Calculations on TiCu2Sb (P4/mmm) with r2SCAN yield a formation energy of -0.17 eV/atom. With MACE-MPA-0 (machine-learned potential), we obtain for InNiSb (F-43m) a formation energy of -0.16 eV/atom. With PET-OMat-S (machine-learned potential), we obtain for RuSi (F-43m) a formation energy of 0.30 eV/atom. In the lab, RuSi (phase not stated) shows a formation enthalpy of -84.5 kJ/mol (298 K). Calculations on Sc8S5O7 (C2) with BLYP (remark: doubtful: it includes the strain energy of another functional's geometry) yield a formation energy of -2.92 eV/atom. Calculations on Rb3LaCl6 (R-3) with r2SCAN+D3(BJ)-ATM yield a formation energy of -2.50 eV/atom. With r2SCAN, we obtain for SrMg2Hf2O7 (I4/mmm) (remark: doubtful: two programs disagree under PBEsol) a formation energy of -3.39 eV/atom. Calculations on KNa2Sb (Fm-3m) with r2SCAN yield a formation energy of -0.59 eV/atom. With HSE06, we obtain for W5Mo3 (Im-3m) (remark: doubtful: it includes the strain energy of another functional's geometry) a formation energy of 0.00 eV/atom. Calculations on SrAg2Zn (R-3m) with rev-vdW-DF2 yield a formation energy of -0.23 eV/atom. With LDA, we obtain for AgPt2Zn2Ga2 (R-3m) (remark: doubtful: it includes the strain energy of another functional's geometry) a formation energy of -0.40 eV/atom. Calculations on LaCuPt2Zn2 (Cccm) with LDA (remark: doubtful: it includes the strain energy of another functional's geometry) yield a formation energy of -0.64 eV/atom. With optB88-vdW, we obtain for NbZn2Al (P4/mmm) (remark: doubtful: it includes the strain energy of another functional's geometry) a formation energy of -0.26 eV/atom.